DFT results

Within DFT (r2SCAN), the (001) surface of Y2FeC2 (space group C2/m) (11.3 Å film) is found to have a ⟨d_NN⟩ of 2.043 Å, a vertical distance between the film's topmost and bottommost nuclei of 9.894 Å and a closest atom–atom distance of 1.771 Å.
Within DFT (r2SCAN), the (0001) facet of Au2Sb (space group P6_3/mmc, hexagonal) (17.1 Å thin film) is found to have a ⟨d_NN⟩ of 2.757 Å, a vertical distance between the film's topmost and bottommost nuclei of 16.20 Å and a closest atom–atom distance of 2.722 Å.
Within DFT (PBEsol), the (110) surface of Ti2Co (space group I4/mmm) (10.4 Å film) is found to have a ⟨d_NN⟩ of 2.449 Å, a vertical distance between the film's topmost and bottommost nuclei of 8.287 Å and a closest atom–atom distance of 2.411 Å.
Within DFT (r2SCAN), the (001) facet of CoHfSi2 (space group Cmcm, orthorhombic) (7.8 Å thin film) is found to have a ⟨d_NN⟩ of 2.358 Å, a vertical distance between the film's topmost and bottommost nuclei of 6.026 Å and a closest atom–atom distance of 2.139 Å.
The (10-10) surface of Ba2SrS3 (space group P-3m1) (15.2 Å film) was studied in hybrid DFT (HSE06), where its ⟨d_NN⟩ equals 2.967 Å, its vertical distance between the film's topmost and bottommost nuclei equals 13.71 Å and its closest atom–atom distance equals 2.794 Å.
The (100) facet of VTi2O4 (space group Fdd2, orthorhombic) (4.7 Å thin film) was studied in DFT (PBEsol), where its ⟨d_NN⟩ equals 1.898 Å, its vertical distance between the film's topmost and bottommost nuclei equals 3.836 Å and its closest atom–atom distance equals 1.864 Å.
The (110) surface of SrSnS2 (space group Pmn21) (11.7 Å film) was studied in DFT (PBEsol), where its ⟨d_NN⟩ equals 2.718 Å, its vertical distance between the film's topmost and bottommost nuclei equals 10.21 Å and its closest atom–atom distance equals 2.550 Å.
The (11-20) surface of RbLi2AcBi2 (space group P-3m1) (4.9 Å film) was studied in hybrid DFT (HSE06), where its ⟨d_NN⟩ equals 3.012 Å, its vertical distance between the film's topmost and bottommost nuclei equals 4.714 Å and its closest atom–atom distance equals 2.771 Å.
Within DFT (PBEsol), the (110) surface of SrMg4 (space group I4/m) (10.2 Å film) is found to have a ⟨d_NN⟩ of 3.116 Å, a vertical distance between the film's topmost and bottommost nuclei of 8.647 Å and a closest atom–atom distance of 2.911 Å.
The (001) surface of NaMoF6 (space group Fm-3m) (12.6 Å film) was studied in DFT (r2SCAN), where its ⟨d_NN⟩ equals 1.923 Å, its vertical distance between the film's topmost and bottommost nuclei equals 12.14 Å and its closest atom–atom distance equals 1.824 Å.
Within DFT (r2SCAN), the (10-11) surface of CaSn2Bi2 (space group R-3m) (11.6 Å film) is found to have a ⟨d_NN⟩ of 2.985 Å, a vertical distance between the film's topmost and bottommost nuclei of 11.76 Å and a closest atom–atom distance of 2.817 Å.
The (110) facet of GaZn2Ca3 (space group P4/mmm, tetragonal) (5.1 Å thin film) was studied in DFT (r2SCAN), where its ⟨d_NN⟩ equals 2.987 Å, its vertical distance between the film's topmost and bottommost nuclei equals 2.935 Å and its closest atom–atom distance equals 2.968 Å.
The (100) surface of NdNiSb2 (space group P4/nmm) (4.3 Å film) was studied in DFT (PBEsol), where its ⟨d_NN⟩ equals 2.652 Å, its vertical distance between the film's topmost and bottommost nuclei equals 3.059 Å and its closest atom–atom distance equals 2.506 Å.
The (111) facet of Sn2Sc6N (space group Fm-3m, cubic) (20.5 Å thin film) was studied in DFT (r2SCAN), where its ⟨d_NN⟩ equals 2.413 Å, its vertical distance between the film's topmost and bottommost nuclei equals 18.19 Å and its closest atom–atom distance equals 2.190 Å.
The (001) facet of Y2GeSb (space group Cmcm, orthorhombic) (8.2 Å thin film) was studied in DFT (r2SCAN), where its ⟨d_NN⟩ equals 2.885 Å, its vertical distance between the film's topmost and bottommost nuclei equals 6.989 Å and its closest atom–atom distance equals 2.581 Å.
The (100) facet of Na2FrAsS4 (space group I-42m, tetragonal) (10.8 Å thin film) was studied in hybrid DFT (HSE06), where its ⟨d_NN⟩ equals 2.503 Å, its vertical distance between the film's topmost and bottommost nuclei equals 9.697 Å and its closest atom–atom distance equals 2.149 Å.
The (101) facet of TlNaO2 (space group I4_1/amd, tetragonal) (8.5 Å thin film) was studied in hybrid DFT (HSE06), where its ⟨d_NN⟩ equals 2.146 Å, its vertical distance between the film's topmost and bottommost nuclei equals 7.401 Å and its closest atom–atom distance equals 2.035 Å.
Within DFT (r2SCAN), the (100) facet of RhScLaSi2 (space group I-4m2, tetragonal) (4.2 Å thin film) is found to have a ⟨d_NN⟩ of 2.591 Å, a vertical distance between the film's topmost and bottommost nuclei of 3.957 Å and a closest atom–atom distance of 2.415 Å.
The (001) facet of GaTi (space group I4_1/amd, tetragonal) (4.8 Å thin film) was studied in DFT (r2SCAN), where its ⟨d_NN⟩ equals 2.604 Å, its vertical distance between the film's topmost and bottommost nuclei equals 2.208 Å and its closest atom–atom distance equals 2.604 Å.
Within DFT (PBEsol), the (101) facet of In2FeS4 (space group I-42m, tetragonal) (9.9 Å thin film) is found to have a ⟨d_NN⟩ of 2.290 Å, a vertical distance between the film's topmost and bottommost nuclei of 8.739 Å and a closest atom–atom distance of 2.195 Å.
Within DFT (r2SCAN), the (110) surface of HfZr3N4 (space group P4/mmm) (9.1 Å film) is found to have a ⟨d_NN⟩ of 2.205 Å, a vertical distance between the film's topmost and bottommost nuclei of 7.047 Å and a closest atom–atom distance of 2.099 Å.
Within DFT (r2SCAN), the (100) surface of PbClI (space group P4/nmm) (7.1 Å film) is found to have a ⟨d_NN⟩ of 2.995 Å, a vertical distance between the film's topmost and bottommost nuclei of 6.260 Å and a closest atom–atom distance of 2.811 Å.
Within DFT (r2SCAN), the (110) facet of AuLa5 (space group P4/mmm, tetragonal) (5.3 Å thin film) is found to have a ⟨d_NN⟩ of 3.263 Å, a vertical distance between the film's topmost and bottommost nuclei of 2.874 Å and a closest atom–atom distance of 3.038 Å.
The (010) surface of SrMnZrN3 (space group P21/m) (9.9 Å film) was studied in DFT (PBEsol) (remark: doubtful), where its ⟨d_NN⟩ equals 1.991 Å, its vertical distance between the film's topmost and bottommost nuclei equals 8.456 Å and its closest atom–atom distance equals 1.687 Å.